Computed values

| Compound | Space group | System | Method | Remark | Result |
|---|---|---|---|---|---|
| uncovered W(110) substrate | - | one impact of a neutral 35 eV Ar atom, polar angle 0°, aim offset 0.1 Å from the middle of the largest open gap between the top atoms, incoming line 1.57 Å from W (top) and 1.73 Å from W (top), 0 K substrate, at the moment the projectile feels the largest force | r²SCAN molecular dynamics | one trajectory, not a mean | F_projectile 25.4 eV/Å; rNN(projectile–W) 1.78 Å; height of the topmost host atom minus that of the projectile -0.74 Å; projectile kinetic energy Ek 18.23 eV |
| α-quartz SiO2 | P3221 | Zr on Si's site next to a vacancy of O, net spin 0 μB at charge 0 and 1 μB at charge -1 | HSE06 | such energies were too low in their lab check | vertical optical transition energy for electron ionization at q = -1 2.13 eV; vertical optical emission energy, defect to valence band, charge -1 before capture 5.69 eV; vertical absorption energy for exciting a valence band electron to the defect at charge 0 7.81 eV |
| the reaction Rh(cod)(Cp)* + H* → Rh(cod)* + CpH* on Rh(111) precovered with 10.2 H per nm² | - | 1.57 nm² cell, cod: 1,5-cyclooctadiene | optB88-vdW//rev-vdW-DF2 | the same calculation in rev-vdW-DF2 missed its lab check on clean surfaces' barriers; a lower path may have been missed; only an estimate, as no saddle converged | Ea relative to separately adsorbed reactants 0.86 eV |
| InN (space group P6_3mc) doped with 4.5×10²⁰ cm⁻³ of S replacing 1.39% of the N atoms | - | periodic neutral impurities, r2SCAN lattice of the undoped host, spin-orbit coupling neglected | LAK on r²SCAN geometries | not checked against measurements | dopant-induced VB edge shift (host-core reference) -0.024 eV; unfolded weight at the valence band edge Ev 99 %; percentage contribution of sulfur to the valence band maximum (VBM) 0.2 %; host-core-aligned shift of the conduction band minimum (CBM) with doping -0.003 eV; conduction-band-edge spectral weight after doping 99 %; S contribution to the conduction band minimum 0.4 % |